According to HSE06, Ca2MgCo2 in Immm (remark: doubtful: the run may have ended in a false, metastable or unconverged electronic or spin state) has a density of electronic states g(E) within roughly 0.2 eV on either side of the Fermi level of 0.478 states/eV per atom, a spin polarization ratio near the Fermi energy of -18.76 %, a G_VRH of 9.19 GPa, a modulus of elasticity (Hill average) of 25.26 GPa and a largest on-site spin moment of 1.977 μ_B. At the r2SCAN level, LaSb2 in P4/nmm shows a density of electronic states g(E) within roughly 0.4 eV on either side of the Fermi level of 0.696 states/eV per atom.